dissociative electron attachment to gas-phase Al(OAc) giving Al⁻ + OAc; r2SCAN-D4//ωB97X-D3(BJ) (remark: not checked against measurements); thermodynamic threshold energy at 0 K 4.39 eV
Al-Ta co-doped m-HfO₂ (P21/c), 6.25 cat% Al and 6.25 cat% Ta, relaxed lattice parameters and positions (zero stress), one Hf₂₈Al₂Ta₂O₆₄ SQS, no configurational averaging; DFT (LDA) (remark: not checked against measurements); short lattice constant of the pseudocubic cell 5.023 Å; pseudocubic lattice parameter bpc, with apc ≤ bpc ≤ cpc 5.091 Å; longest pseudocubic lattice constant 5.214 Å
Ru(0001) (clean surface), reaction EtOH → OEt* + H* (by O-H scission; EtOH = ethanol), in-plane cell area 1.01 nm²; r2SCAN+rVV10 (remark: this method missed its lab check on barriers); Ea from the adsorbed state 0.78 eV; TS energy relative to separated reactants -0.23 eV
InGaZnO₄ in the amorphous state, O atom (bonded to 3 In and 1 Ga; to 2 In and 1 Ga without the defect; 3.85 Å from the defect) at interstitial H (charge +1; as a hydroxyl; nearest metals In at 2.4 Å, In at 2.7 Å, Zn at 2.8 Å, Ga at 2.8 Å and In at 2.9 Å); HSE06 on r2SCAN geometries (remark: such values missed their lab check; a learned potential made the glass); ¹⁷O quadrupole coupling C_Q (eQV_zz/h) 2.74 MHz
Y₂Ni₃Si₅ [Ibam], after r2SCAN structural relaxation, unit cell with c < a < b; r2SCAN + Boltzmann transport with a constant mean free path (remark: this method missed its lab check); Hall carrier density at 295 K from the absolute value of the average Hall coefficient 0.701 ×10²² cm⁻³; μH(295 K) per nm of mean free path 3.72 cm2/V·s
gas-phase electron-impact dissociative ionization e + CoBr(CO)₂ → Co(CO)₂⁺ + Br + 2e; ωB97M-V//ωB97X-D3(BJ) (remark: not checked against measurements); thermodynamic threshold energy at 0 K 10.00 eV
amorphous SiO2 with 4.1 Si-CH3 per nm², surface C atom (bonded to 3 H, and to B of the adsorbate; 2.0 Å below the adsorbate-free surface's top heavy atom) beside reacted BF3 (split into CH3BF2 (with CH3 from the slab, with no bond to the surface) and F (on Si)), coverage 0.69 per nm²; r2SCAN+rVV10 (remark: one small patch, and a learned potential made the glass; other products may be lower); bonded C–H distance 1.09 Å; C(surface)-B(adsorbate) bond distance 1.55 Å
atomic Br (one atom) on free-standing graphene with a single-ring hexavacancy lined by 6 O atoms in place of its rim carbons; rev-vdW-DF2 on r2SCAN+rVV10 geometries (remark: barely checked against measurements); adsorption energy at the most favorable site (isolated-atom reference, positive if exothermic) 1.01 eV; energy relative to ½ Br2 (at its deepest site) 0.23 eV